First-principles data

* the aqueous cleavage of the Si-H bond of Si(OSiH3)2(SiH3)-H (a cluster model of silicon's native oxide) by OH⁻, 3 further explicit waters, etchant at 1 mol/L, associative path: ωB97M-V/SMD//B3LYP-D4 (remark: this method missed its lab check) Gibbs free energy of association of the separated reactants into the reactant complex at 25 °C 36.0 kJ mol⁻¹, G(TS1) − G(separated reactants) for Si–O bond formation with H transfer at 25 °C 37.0 kJ mol⁻¹, ΔG(separated reactants → intermediate adduct) at 25 °C -6.6 kJ mol⁻¹, free energy of the second transition state (Si–H bond breaking with 2 hydrogen transfers) with respect to the isolated reactants at 25 °C 28.1 kJ mol⁻¹, product-complex free energy at 25 °C, referenced to the free reactants -111.7 kJ mol⁻¹
* the aqueous cleavage of the Zr-O bond of Zr(OH)3-OZr(OH)3 (a cluster model of ZrO2) by acid hydrolysis with H3O⁺, 3 further explicit waters, etchant at 1 mol/L, hydrolysis: LC-ωPBE-D3(BJ)/SMD//B3LYP-D4 (remark: this method missed its lab check; includes the metal's uptake of water; the metal may hold too few waters; forms with a further bridge, which can be much lower, were left out) Gibbs free energy of association of the separated reactants into the reactant complex at 25 °C -80.5 kJ mol⁻¹, activation free energy ΔG‡ for breaking the Zr-O bond at 25 °C (referenced to infinitely separated reactants) -23.0 kJ mol⁻¹, product-complex free energy at 25 °C, referenced to the free reactants -69.1 kJ mol⁻¹
* HF-induced splitting of Y(OH)F(H2O)-OY(OH)2(H2O) (Y2O3 model cluster) at its Y–O bond under aqueous conditions, 3 added explicit waters, c(etchant) = 1 mol/L, via initial addition of the new group to the metal: PBE0-D3(BJ)/SMD//B3LYP-D4 (remark: this method missed its lab check; includes the metal's uptake of water; the metal may hold too few waters; forms with a further bridge, which can be much lower, were left out) Gibbs free energy of association of the separated reactants into the reactant complex at 25 °C -88.4 kJ mol⁻¹, Gibbs free energy change at 25 °C from the separated reactants to transition state 1 (Y-F bond-forming step) -55.2 kJ mol⁻¹, free energy of intermediate 1 (bond not yet cleaved, new ligand other than water bound to the metal) at 25 °C with respect to the separated reactants -109.4 kJ mol⁻¹, ΔG of the second intermediate vs. separated reactants (bond intact, new ligand other than H2O on the metal, 25 °C) -72.4 kJ mol⁻¹, Gibbs free energy change from the isolated reactants to transition state 3 (yttrium–oxygen bond scission) at 25 °C -72.7 kJ mol⁻¹, product-complex free energy at 25 °C, referenced to the free reactants -86.1 kJ mol⁻¹
* Si-Si bond-breaking attack of OH⁻(aq) on the SiH2(OH)-SiH2F cluster model of silicon, associative pathway, 3 additional explicit waters, etchant concentration 1 mol/L: PBE0-D3(BJ)/SMD//B3LYP-D4 (remark: this method missed its lab check) Gibbs free energy of association of the separated reactants into the reactant complex at 25 °C -14.1 kJ mol⁻¹, G(TS1) − G(separated reactants) for Si–O bond formation with H transfer at 25 °C 34.5 kJ mol⁻¹, ΔG(INT1, adduct) at 25 °C relative to separated reactants -8.5 kJ mol⁻¹, relative Gibbs energy of TS2 (Si-Si cleavage, 25 °C, separated reactants = 0) 21.2 kJ mol⁻¹, G(INT2) − G(separated reactants) at 25 °C (bond broken, new group on the center) -9.3 kJ mol⁻¹, ΔG(TS3, H transfer) vs. separated reactants at 25 °C -9.6 kJ mol⁻¹
* water-induced Si–Si bond scission in the SiH2(OH)-Si(OH)3 cluster model of silicon in aqueous solution, neat H₂O, associative path, 3 added explicit H₂O: ωB97M-V/SMD//B3LYP-D4 (remark: this method missed its lab check) Gibbs free energy of association of the separated reactants into the reactant complex at 25 °C 4.8 kJ mol⁻¹, G(TS1) − G(separated reactants) for Si–O bond formation with H transfer at 25 °C 94.3 kJ mol⁻¹, ΔG(INT1, adduct) at 25 °C relative to separated reactants 91.9 kJ mol⁻¹, relative Gibbs energy of TS2 (Si-Si cleavage, 25 °C, separated reactants = 0) 109.1 kJ mol⁻¹, G(INT2) − G(separated reactants) at 25 °C (bond broken, new group on the center) 71.1 kJ mol⁻¹, TS3 Gibbs energy vs. free reactants (3 H transfers, 25 °C) 83.5 kJ mol⁻¹
* reaction of H3O⁺(aq) with the In2O3 model cluster InF2(H2O)-OIn(OH)2(H2O) that hydrolyzes the In–O bond, 3 additional explicit water molecules, 1 M etchant, hydrolysis: PBE0-D3(BJ)/SMD//B3LYP-D4 (remark: this method missed its lab check; includes the metal's uptake of water; the metal may hold too few waters; forms with a further bridge, which can be much lower, were left out) Gibbs free energy of association of the separated reactants into the reactant complex at 25 °C -77.1 kJ mol⁻¹, activation free energy ΔG‡ for breaking the In-O bond at 25 °C (referenced to infinitely separated reactants) -33.7 kJ mol⁻¹, product-complex free energy at 25 °C, referenced to the free reactants -46.2 kJ mol⁻¹
* wet-etch reaction in which aqueous F⁻ breaks the Si-Si bond of silicon modeled as a Si(SiH3)2F-SiH3 cluster, associative pathway, 3 additional explicit waters, etchant concentration 1 mol/L: r²SCAN-D4/SMD//B3LYP-D4 (remark: this method missed its lab check) Gibbs free energy of association of the separated reactants into the reactant complex at 25 °C 30.1 kJ mol⁻¹, ΔG(INT1, adduct) at 25 °C relative to separated reactants 9.6 kJ mol⁻¹, G(INT2) − G(separated reactants) at 25 °C (bond broken, new group on the center) 69.3 kJ mol⁻¹, TS3 free energy relative to the reactants at infinite separation (Si-O bond-forming step with H transfer, T = 25 °C) 71.7 kJ mol⁻¹, product-complex free energy at 25 °C, referenced to the free reactants -76.0 kJ mol⁻¹
* SiF3–CH3 + H3O⁺(aq) (Si–C acid hydrolysis, low-k OSG cluster model), associative pathway, 6 additional explicit waters, etchant concentration 1 mol/L: LC-ωPBE-D3(BJ)/SMD//B3LYP-D4 (remark: this method missed its lab check; probably too high, as the hydronium must stay beside the bond) Gibbs free energy of association of the separated reactants into the reactant complex at 25 °C 33.4 kJ mol⁻¹, G(TS1) − G(separated reactants) for Si–O bond formation with H transfer at 25 °C 55.4 kJ mol⁻¹, ΔG(separated reactants → intermediate adduct) at 25 °C 54.0 kJ mol⁻¹, free energy of the second transition state (Si–C bond breaking and hydrogen transfer) relative to the isolated reactants at 25 °C 154.9 kJ mol⁻¹, product-complex free energy at 25 °C, referenced to the free reactants -55.7 kJ mol⁻¹
* Si-Si bond-breaking attack of HF2⁻(aq) on the Si(SiH3)3-SiH3 cluster model of silicon, associative pathway, 3 additional explicit waters, etchant concentration 1 mol/L: r²SCAN-D4/SMD//B3LYP-D4 (remark: this method missed its lab check) Gibbs free energy of association of the separated reactants into the reactant complex at 25 °C 30.7 kJ mol⁻¹, first transition-state Gibbs energy referenced to infinitely separated reactants (silicon–fluorine bond formation and 2 hydrogen transfers, 25 °C) 72.8 kJ mol⁻¹, ΔG(separated reactants → intermediate adduct) at 25 °C 70.3 kJ mol⁻¹, G(TS2) − G(separated reactants) for Si–Si cleavage with H transfer at 25 °C 136.7 kJ mol⁻¹, product-complex free energy at 25 °C, referenced to the free reactants -13.3 kJ mol⁻¹
* silicon–oxygen bond rupture by HF2⁻ together with NH4⁺ in water for the Si(OSiH3)2(CH3)–OSiH3 cluster representing a low-k organosilicate, with 3 extra water molecules treated explicitly, 1 mol L⁻¹ preassembled etchant, via an associative pathway: r²SCAN-D4/SMD//B3LYP-D4 (remark: this method missed its lab check) Gibbs free energy of association of the separated reactants into the reactant complex at 25 °C 28.9 kJ mol⁻¹, ΔG(separated reactants → intermediate adduct) at 25 °C 55.4 kJ mol⁻¹, product-complex free energy at 25 °C, referenced to the free reactants 32.1 kJ mol⁻¹
* the aqueous cleavage of the Ge-Si bond of Ge(OH)3-SiH3 (a cluster model of SiGe) by OH⁻, 3 further explicit waters, etchant at 1 mol/L, associative path: LC-ωPBE-D3(BJ)/SMD//B3LYP-D4 (remark: this method missed its lab check) Gibbs free energy of association of the separated reactants into the reactant complex at 25 °C 14.2 kJ mol⁻¹, Gibbs free energy change at 25 °C from the separated reactants to transition state 1 (Ge-O bond-forming step) 31.0 kJ mol⁻¹, ΔG(INT1, adduct) at 25 °C relative to separated reactants 18.9 kJ mol⁻¹, Gibbs energy of the Ge–Si cleavage transition state (TS2) at 25 °C measured from the reactants at infinite separation 94.6 kJ mol⁻¹, G(INT2) − G(separated reactants) at 25 °C (bond broken, new group on the center) 90.1 kJ mol⁻¹, ΔG(TS3, H transfer) vs. separated reactants at 25 °C 94.1 kJ mol⁻¹
* Si-H cleavage reaction between the HF2⁻ anion and SiGe in aqueous media (cluster model: Si(GeH3)2(OH)-H), associative pathway, 3 additional explicit waters, etchant concentration 1 mol/L: PBE0-D3(BJ)/SMD//B3LYP-D4 (remark: this method missed its lab check) Gibbs free energy of association of the separated reactants into the reactant complex at 25 °C 15.9 kJ mol⁻¹, Gibbs free energy change at 25 °C from the separated reactants to transition state 1 (Si-F bond-forming step) 53.1 kJ mol⁻¹, ΔG(separated reactants → intermediate adduct) at 25 °C 39.3 kJ mol⁻¹, free energy of the second transition state (Si–H bond breaking with 2 hydrogen transfers) with respect to the isolated reactants at 25 °C 64.4 kJ mol⁻¹, product-complex free energy at 25 °C, referenced to the free reactants -54.7 kJ mol⁻¹